First-principles data

## Sr2PtGa3 (space group Fmmm)
r2SCAN meta-GGA results
occupation n_5d per Pt atom: 9.2
centre of gravity of the occupied Pt 5d states with respect to the Fermi energy: -3.01 eV
occupation n_4s per Ga atom: 1.3
centre of gravity of the occupied Ga 4s states with respect to the Fermi energy: -6.32 eV
occupation n_4p per Ga atom: 2.5
centre of gravity of the occupied Ga 4p states with respect to the Fermi energy: -2.23 eV

## ScMnFeB2 (space group I-4m2)
r2SCAN meta-GGA results
occupation n_2p per B atom: 2.7
centre of gravity of the occupied B 2p states with respect to the Fermi energy: -3.38 eV